DFT results

According to r²SCAN, LaCu2F8 [C2] has a magnetic moment on the copper atom of 1.02 Bohr magnetons.